First-principles data

Compound & System & Theory & Remark & Quadrupole coupling C_Q of ¹⁷O [MHz] \\
\hline
amorphous InGaZnO4 of low density (4.75 g/cm³) & O atom (bonded to 3 In; 3.63 Å from the defect) at an O vacancy (charge 0; the missing O was bonded to 3 In and 1 Ga; nearest metals In at 1.6 Å, In at 2.2 Å, In at 2.5 Å, Ga at 2.6 Å and Zn at 3.4 Å) & HSE06 on r²SCAN geometries & such values missed their lab check; a learned potential made the glass & 4.50 \\